## Al2Y [Fd-3m], 0.2 at.% excess Al
RPBE + dilute-defect thermodynamics results
remark: the same calculation in r2SCAN missed its lab check on diffusion in compounds; a lower path may exist
Arrhenius activation energy of diffusion by Y interstitials at 300 °C, including defect formation and migration: 7.20 eV